Formula; System; Theory; Remark; ΔG⦵ at 25 °C [kJ mol⁻¹]
the aqueous conversion of [CeF2(OH)(H2O)2] (distorted trigonal bipyramidal, doublet) to [CeF2(OH)(H2O)] (tetrahedral, doublet); balanced by liquid water; PBE0-D3(BJ)/SMD//B3LYP-D4 with no outer waters; not checked against measurements; 1.2
aqueous conversion of [As(C2H4NO2)(OH)2] (seesaw, singlet, ligand bound by 1 amine N and 1 carboxyl O) to [AsO(C2H4NO2)] (trigonal pyramidal, singlet, ligand bound by 1 amine N and 1 carboxyl O); "balanced by liquid water; ligand, in any protonation state: glycinate"; LC-ωPBE-D3(BJ)/SMD//B3LYP-D4 with no outer waters; not checked against measurements; 8.8
aqueous conversion of [Bi(C2H3N3)(H2O)7]³⁺ (square antiprismatic, singlet, ligand bound by 1 ring N, protonated at ring N) to [Bi(C2H3N3)(H2O)8]³⁺ (capped square antiprismatic, singlet, ligand bound by 1 ring N, protonated at ring N); "balanced by liquid water; ligand, in any protonation state: 1,2,4-triazole"; r²SCAN-D4/SMD//B3LYP-D4 with no outer waters; not checked against measurements; 13.5
aqueous conversion of [RuOF4(H2O)] (octahedral, triplet) to [RuOF4(H2O)] (octahedral, singlet); -; PBE0-D3(BJ)/SMD//B3LYP-D4 with no outer waters; not checked against measurements; 7.6
aqueous conversion of [Hg(OH)(H2O)2]⁺ (distorted T-shaped, singlet) to [Hg(OH)(H2O)]⁺ (linear, singlet); liquid water as the balancing species; PBE0-D3(BJ)/SMD//B3LYP-D4 with no outer waters; not checked against measurements; -0.1
the aqueous conversion of [Zn(NH3)2(H2O)4]²⁺ (octahedral, singlet) to [Zn(NH3)2(H2O)3]²⁺ (trigonal bipyramidal, singlet); balanced by liquid water; r²SCAN-D4/SMD//B3LYP-D4 with no outer waters; not checked against measurements; -5.0
aqueous conversion of [VO(C6H5O2)(OH)(H2O)2]⁺ (octahedral, singlet, ligand bound by 1 phenolic O and 1 phenolic OH, protonated at coordinated phenolic O) to [VO(C6H5O2)(OH)(H2O)3]⁺ (octahedral, singlet, ligand bound by 1 phenolic O, protonated at phenolic O); "balanced by liquid water; ligand, in any protonation state: catecholate"; ωB97M-V/SMD//B3LYP-D4 with 12 explicit outer waters and a learned potential's vibrations; "not checked against measurements; unsure by about 10 kJ/mol"; 23.0
aqueous conversion of [Hf(CH4N2O)(OH)4(H2O)] (octahedral, singlet, ligand bound by 1 carbonyl O) to [Hf(CH4N2O)(OH)4] (trigonal bipyramidal, singlet, ligand bound by 1 carbonyl O); "balanced by liquid water; ligand, in any protonation state: urea"; PBE0-D3(BJ)/SMD//B3LYP-D4 with no outer waters; not checked against measurements; 4.4
the aqueous conversion of [Ti(OH)3(H2O)3] (octahedral, doublet) to [Ti(OH)3(H2O)2] (trigonal bipyramidal, doublet); balanced by liquid water; ωB97M-V/SMD//B3LYP-D4 with no outer waters; not checked against measurements; 1.1
aqueous conversion of [Pb(NH3)2(OH)(H2O)]⁺ (distorted seesaw, singlet) to [Pb(NH3)2(OH)]⁺ (trigonal pyramidal, singlet); liquid water as the balancing species; ωB97M-V/SMD//B3LYP-D4 with no outer waters; not checked against measurements; -5.4
aqueous conversion of [Bi(C2H8N2)(H2O)5]³⁺ (distorted pentagonal bipyramidal, singlet, ligand bound by 2 amine N) to [Bi(C2H8N2)(H2O)4]³⁺ (octahedral, singlet, ligand bound by 2 amine N); "balanced by liquid water; ligand, in any protonation state: ethylenediamine"; ωB97M-V/SMD//B3LYP-D4 with no outer waters; not checked against measurements; 4.8
aqueous conversion of [Cu(C3H2O4)(H2O)2]⁻ (T-shaped, singlet, ligand bound by 1 carboxyl O) to [Cu(C3H2O4)(H2O)]⁻ (T-shaped, singlet, ligand bound by 2 carboxyl O); "balanced by liquid water; ligand, in any protonation state: malonate"; r²SCAN-D4/SMD//B3LYP-D4 with no outer waters; not checked against measurements; -9.0
aqueous conversion of [Hf(C3H6NO2)(OH)3(H2O)] (octahedral, singlet, ligand bound by 1 amine N and 1 carboxyl O) to [Hf(C3H7NO2)(OH)4(H2O)] (octahedral, singlet, ligand bound by 1 carboxyl O, protonated at amine N); "balanced by liquid water; ligand, in any protonation state: β-alaninate"; ωB97M-V/SMD//B3LYP-D4 with 12 explicit outer waters and a learned potential's vibrations; "not checked against measurements; unsure by about 10 kJ/mol"; 13.0
aqueous conversion of [WO2(H2PO4)(OH)(H2O)2] (distorted octahedral, singlet, ligand bound by 1 phosphoryl O, protonated at phosphoryl O ×2) to [WO2(H3PO4)(OH)2(H2O)] (octahedral, singlet, ligand bound by 1 phosphoryl O, protonated at phosphoryl O ×3); "balanced by liquid water; ligand, in any protonation state: phosphate"; ωB97M-V/SMD//B3LYP-D4 with no outer waters; not checked against measurements; 7.6
aqueous conversion of [Ga(NH3)5(H2O)]³⁺ (octahedral, singlet) to [Ga(NH3)5]³⁺ (trigonal bipyramidal, singlet); liquid water as the balancing species; LC-ωPBE-D3(BJ)/SMD//B3LYP-D4 with no outer waters; not checked against measurements; 11.1
aqueous conversion of [ZrCl3(OH)2(H2O)]⁻ (octahedral, singlet) to [ZrCl3(OH)2(H2O)2]⁻ (pentagonal bipyramidal, singlet); liquid water as the balancing species; PBE0-D3(BJ)/SMD//B3LYP-D4 with no outer waters; not checked against measurements; 41.7
aqueous conversion of [Ce(HO2)2(OH)(H2O)3] (capped trigonal prismatic, doublet, ligand bound by 2 O and 1 OH, protonated at O and coordinated O) to [Ce(HO2)2(OH)(H2O)2] (pentagonal bipyramidal, doublet, ligand bound by 2 O and 2 OH, protonated at coordinated O ×2); "balanced by liquid water; ligand, in any protonation state: peroxide"; ωB97M-V/SMD//B3LYP-D4 with 12 explicit outer waters and a learned potential's vibrations; "not checked against measurements; unsure by about 10 kJ/mol"; 25.0
the aqueous conversion of [Cd(C3H2O4)(H2O)6] (distorted capped trigonal prismatic, singlet, ligand bound by 1 carboxyl O) to [Cd(C3H2O4)(H2O)5] (octahedral, singlet, ligand bound by 1 carboxyl O); "balanced by liquid water; ligand, in any protonation state: malonate"; r²SCAN-D4/SMD//B3LYP-D4 with no outer waters; not checked against measurements; -5.0
aqueous conversion of [Cu(C2H3N)(H2O)3]⁺ (tetrahedral, singlet, ligand bound by 1 N) to [Cu(C2H3N)(H2O)2]⁺ (T-shaped, singlet, ligand bound by 1 N); "balanced by liquid water; ligand, in any protonation state: acetonitrile"; ωB97M-V/SMD//B3LYP-D4 with 12 explicit outer waters and a learned potential's vibrations; "not checked against measurements; unsure by about 10 kJ/mol"; 11.0
aqueous conversion of [Ni(C6H6O7)(H2O)3] (octahedral, triplet, ligand bound by 1 alcohol OH and 2 carboxyl O, protonated at carboxyl O and coordinated alcohol O) to [Ni(C6H6O7)(H2O)4] (octahedral, triplet, ligand bound by 1 alcohol OH and 1 carboxyl O, protonated at carboxyl O and coordinated alcohol O); "balanced by liquid water; ligand, in any protonation state: citrate"; PBE0-D3(BJ)/SMD//B3LYP-D4 with no outer waters; not checked against measurements; 14.6
aqueous conversion of [SiO(C2H5O2)(OH)2]⁻ (tetrahedral, singlet, ligand bound by 1 alcohol O, protonated at alcohol O) to [Si(C2H5O2)(OH)4]⁻ (trigonal bipyramidal, singlet, ligand bound by 1 alcohol O, protonated at alcohol O); "balanced by liquid water; ligand, in any protonation state: ethylene glycol"; ωB97M-V/SMD//B3LYP-D4 with no outer waters; not checked against measurements; 21.8
aqueous conversion of [VOCl2(OH)(H2O)2] (distorted octahedral, singlet) to [VOCl2(OH)] (tetrahedral, singlet); liquid water as the balancing species; PBE0-D3(BJ)/SMD//B3LYP-D4 with no outer waters; not checked against measurements; -12.3
aqueous conversion of [LaF3(H2O)5] (distorted dodecahedral, singlet) to [LaF3(H2O)2] (square pyramidal, singlet); liquid water as the balancing species; LC-ωPBE-D3(BJ)/SMD//B3LYP-D4 with no outer waters; not checked against measurements; -29.9
aqueous conversion of [Bi(C3H4N2)(H2O)7]³⁺ (dodecahedral, singlet, ligand bound by 1 ring N, protonated at ring N) to [Bi(C3H4N2)(H2O)8]³⁺ (capped square antiprismatic, singlet, ligand bound by 1 ring N, protonated at ring N); "balanced by liquid water; ligand, in any protonation state: pyrazole"; PBE0-D3(BJ)/SMD//B3LYP-D4 with no outer waters; not checked against measurements; 15.0
aqueous conversion of [Fe(NH2OH)2(H2O)4]²⁺ (octahedral, quintet, ligand bound by 2 O on N, protonated at amine N ×2) to [Fe(NH2OH)2(H2O)3]²⁺ (trigonal bipyramidal, quintet, ligand bound by 2 O on N, protonated at amine N ×2); "balanced by liquid water; ligand, in any protonation state: hydroxylamine"; PBE0-D3(BJ)/SMD//B3LYP-D4 with no outer waters; not checked against measurements; 4.2
aqueous conversion of [In(C4H5NO4)(H2O)3]⁺ (octahedral, singlet, ligand bound by 1 amine N and 2 carboxyl O) to [In(C4H6NO4)(OH)(H2O)5]⁺ (pentagonal bipyramidal, singlet, ligand bound by 1 carboxyl O, protonated at amine N); "balanced by liquid water; ligand, in any protonation state: L-aspartate"; ωB97M-V/SMD//B3LYP-D4 with 12 explicit outer waters and a learned potential's vibrations; "not checked against measurements; unsure by about 10 kJ/mol"; 29.0
aqueous conversion of [AgI(H2O)] (linear, singlet) to [AgI(H2O)2] (T-shaped, singlet); liquid water as the balancing species; ωB97M-V/SMD//B3LYP-D4 with no outer waters; not checked against measurements; 1.5
aqueous conversion of [Pb(NH3)4(H2O)]²⁺ (roughly square pyramidal, singlet) to [Pb(NH3)4]²⁺ (seesaw, singlet); liquid water as the balancing species; PBE0-D3(BJ)/SMD//B3LYP-D4 with no outer waters; not checked against measurements; -7.2
the aqueous conversion of [Al(C4H3O6)(H2O)3] (octahedral, singlet, ligand bound by 1 alcohol O and 2 carboxyl O, protonated at alcohol O) to [Al(C4H4O6)(OH)(H2O)2] (octahedral, singlet, ligand bound by 1 alcohol OH and 2 carboxyl O, protonated at alcohol O and coordinated alcohol O); "balanced by liquid water; ligand, in any protonation state: L-tartrate"; PBE0-D3(BJ)/SMD//B3LYP-D4 with no outer waters; not checked against measurements; 9.9
aqueous conversion of [Fe(H2NSO3)(H2O)5]²⁺ (octahedral, sextet, ligand bound by 1 sulfuryl O) to [Fe(H3NSO3)(OH)(H2O)4]²⁺ (octahedral, sextet, ligand bound by 1 sulfuryl O, protonated at amide N); "balanced by liquid water; ligand, in any protonation state: sulfamate"; PBE0-D3(BJ)/SMD//B3LYP-D4 with no outer waters; not checked against measurements; 10.0
aqueous conversion of [Cu(NH2OH)2(H2O)4]²⁺ (octahedral, doublet, ligand bound by 1 O on N and 1 amine N, protonated at O on N and amine N) to [Cu(NH2OH)2(H2O)3]²⁺ (square pyramidal, doublet, ligand bound by 2 amine N, protonated at O on N ×2); "balanced by liquid water; ligand, in any protonation state: hydroxylamine"; PBE0-D3(BJ)/SMD//B3LYP-D4 with no outer waters; not checked against measurements; 6.8
aqueous conversion of [LaCl(H2O)7]²⁺ (square antiprismatic, singlet) to [LaCl(H2O)6]²⁺ (capped octahedral, singlet); liquid water as the balancing species; ωB97M-V/SMD//B3LYP-D4 with no outer waters; not checked against measurements; 8.4